Calculated properties

| Compound | System | Theory | Remark | Result |
|---|---|---|---|---|
| clean Ru(0001) surface | reaction RuO4 → RuO3* + O*, surface cell area 1.01 nm², p = 10 Pa | transition-state theory on r²SCAN+rVV10 | this method missed its lab check on sticking probabilities; a higher saddle may lie on the way; a lower, reacted state exists; other bonds change too; the path was followed in a higher electronic state | log10(net TOF / s⁻¹) at 150 °C, without competing reactions 4.3; log10(net TOF / s⁻¹) at 250 °C, without competing reactions 4.3; log10(net TOF / s⁻¹) at 350 °C, without competing reactions 4.2; log10(net TOF / s⁻¹) at 450 °C, without competing reactions 4.2 |
| dried amorphous SiO2, with strained, exposed Si and 1.4 free OH per nm² | reaction [C6H6N]* + Ru(tmm)(CO)3 → [C6H6N]Ru(tmm)(CO)2* + CO (Ru(tmm)(CO)3 = tricarbonyl(trimethylenemethane)ruthenium) at a full inhibitor layer of aniline (bound by aniline → C6H6N* + H*; 1.4 per nm²), 1.45 nm² cell, gas at 10 Pa | transition-state theory on rev-vdW-DF2//r²SCAN+rVV10 | not checked against measurements; an unconfirmed saddle; one patch of a glass that a learned potential made; the slab has a lower form; with estimated vibrations | log10(net TOF / s⁻¹) at 150 °C, without competing reactions -16.7; log10(net TOF / s⁻¹) at 250 °C, without competing reactions -13.8; log10(net TOF / s⁻¹) at 350 °C, without competing reactions -11.7 |
| β-Si3N4(0001) with 6.0 Si-H and 6.0 NH per nm² | reaction BuSH → SBu* + H* (by S-H scission, opening one of the surface's Si-N bonds; BuSH = butanethiol), 1.50 nm² cell, gas at 10 Pa | transition-state theory on HSE06-D3(BJ)//r²SCAN+rVV10 | r2SCAN+rVV10 missed its lab check on sticking probabilities; a lower path may exist; the product can fall back, so it assumes a further step that takes 1 s; with estimated vibrations | log10(net TOF / s⁻¹) at 150 °C, without competing reactions -18.9; log10(net TOF / s⁻¹) at 250 °C, without competing reactions -18.0; log10(net TOF / s⁻¹) at 350 °C, without competing reactions -17.3; log10(net TOF / s⁻¹) at 450 °C, without competing reactions -16.8 |
| clean W(110) surface | reaction [C4H10O3P]H* + Hf(OtBu)4 → [C4H10O3P]Hf(OtBu)3* + tBuOH (Hf(OtBu)4 = tetrakis(tert-butoxo)hafnium) at a full inhibitor layer of butylphosphonic acid (bound by BuPO3H2 → PC4H10O3* + ½ H2; 5.4 per nm²), less one molecule per cell,, surface cell area 1.48 nm², p = 10 Pa | transition-state theory on r²SCAN+rVV10 | not checked against measurements; a higher saddle may lie on the way; a product has no bond to the surface, and might desorb; an inhibitor lifts off the surface, over an unknown barrier; an unconfirmed saddle; the reference layer relaxed to a lower form; with estimated vibrations | log10(net TOF / s⁻¹) at 150 °C, without competing reactions -11.5; log10(net TOF / s⁻¹) at 250 °C, without competing reactions -10.8; log10(net TOF / s⁻¹) at 350 °C, without competing reactions -10.2 |
| amorphous HfO2 surface bearing 6.7 OH groups per nm² | reaction O-H* + PH2(tBu) → O-PH(tBu)* + H2 (PH2(tBu) = (tert-butyl)phosphine), surface cell area 1.19 nm², p = 10 Pa | transition-state theory on HSE06-D3(BJ)//r²SCAN+rVV10 | r2SCAN+rVV10 missed its lab check on sticking probabilities; one patch of a glass that a learned potential made; other bonds change too; with estimated vibrations | log10(net TOF / s⁻¹) at 150 °C, without competing reactions -14.2; log10(net TOF / s⁻¹) at 250 °C, without competing reactions -11.1; log10(net TOF / s⁻¹) at 350 °C, without competing reactions -9.5; log10(net TOF / s⁻¹) at 450 °C, without competing reactions -8.3 |
| amorphous Al2O3 surface bearing 7.2 OH groups per nm² | reaction [C6H6N]* + Ru(EtCp)2 → EtCp* + [C6H6N]Ru(EtCp) (Ru(EtCp)2 = bis(ethylcyclopentadienyl)ruthenium) at a full inhibitor layer of aniline (bound by aniline + OH* → C6H6N* + H2O; 4.5 per nm²), surface cell area 1.11 nm², p = 10 Pa | transition-state theory on HSE06-D3(BJ)//r²SCAN+rVV10 | not checked against measurements; a surface atom is drawn up, over an unknown barrier; an inhibitor lifts off the surface, over an unknown barrier; from a constrained structure, not a true saddle; one patch of a glass that a learned potential made; the final products' energy is unknown; the slab has a lower form; with estimated vibrations | log10(net TOF / s⁻¹) at 150 °C, without competing reactions -68.6; log10(net TOF / s⁻¹) at 250 °C, without competing reactions -56.0; log10(net TOF / s⁻¹) at 350 °C, without competing reactions -47.4 |